Cs1 K1 S2 Si1 Te1 (C2/m) by r²SCAN+rVV10 => effective electron mass at 21° to the [101] direction 0.82 m_e, electron effective mass along the b axis 0.86 m_e, effective mass of electrons in the [101̄] direction 2.4 m_e
Tl3DyAc2Te6 (C2/m) by r²SCAN+rVV10 => formation energy -1.29 eV per atom
Hf1 O6 S1 (Pnma) by HSE06 => computed direct band gap 4.94 eV, computed band gap with SOC 4.94 eV, computed lowest direct bandgap including spin-orbit interaction 4.94 eV
F6 In1 Sb1 V1 (P3) by r²SCAN+U+rVV10 => effective mass of electrons in the (001) plane 0.78 m_e, electron m* (∥ c) 0.94 m_e
Co4 In1 Ti3 (P4/mmm) by r2SCAN => imaginary part of the interband dielectric function at 0.5 eV 28, imaginary part of the interband dielectric function at 0.75 eV 27, imaginary part of the interband dielectric function at 1 eV 14, imaginary part of the interband dielectric function at 1.25 eV 16, imaginary part of the interband dielectric function at 1.5 eV 18, imaginary part of the interband dielectric function at 2 eV 30
Co2 Ge1 La1 (P6₃/mmc) by r2SCAN => ρ × λ (worst axis) 14.2 ×10⁻¹⁶ Ω m², degree of spin polarization of the current 23 %
Hf1 Mo6 O24 Tl8 (C2/m) by r2SCAN => average QTAIM atomic volume of Tl 28.3 Å3, average QTAIM atomic volume of Hf 10.1 Å3, average QTAIM atomic volume of Mo 11.1 Å3, average QTAIM atomic volume of O 16.7 Å3
In5 La4 Y1 (P4/mmm) by r2SCAN => partial DOS of La 5d states at EF per eV and La atom 0.58, partial DOS of La 4f states at EF per eV and La atom 0.065, partial DOS of Y 4d states at EF per eV and Y atom 0.44, partial DOS of In 5s states at EF per eV and In atom 0.042, partial DOS of In 5p states at EF per eV and In atom 0.20
Br1 H1 Hf1 Te1 (R3m) by r²SCAN+rVV10 => m*_DOS (electrons) 2.6 m_e, electron effective density of states (Nc) at 300 K 1e+20 per cm³, spacing of the two lowest CBs 0.56 eV, hole effective mass mh* 0.73 m_e, hole density-of-states effective mass 2.7 m_e, Nv at 300 K 1.1e+20 per cm³
Bi2 Pd3 (Ibam) by r2SCAN => n(Pd 4d) per atom summed over filled states 9.4, Pd 4d-band center vs. EF (occupied states) -2.93 eV, n(Bi 6s) per atom summed over filled states 1.8, Bi 6s-band center vs. EF (occupied states) -11.09 eV, n(Bi 6p) per atom summed over filled states 3.1, Bi 6p-band center vs. EF (occupied states) -3.49 eV
Ba2 O6 U1 Y1 (I4/m) by r²SCAN+U => n(U 5f) per atom summed over filled states 2.6, VBM-referenced center of mass of the occupied U 5f partial DOS -1.61 eV, n(O 2p) per atom summed over filled states 4.9, VBM-referenced center of mass of the occupied O 2p partial DOS -2.82 eV
Ca3 Ga2 (C2/c) by r2SCAN => reflectance at a wavelength of 450 nm 54 %, reflectance at a wavelength of 550 nm 58 %, reflectance at a wavelength of 633 nm 61 %, reflectance at a wavelength of 650 nm 62 %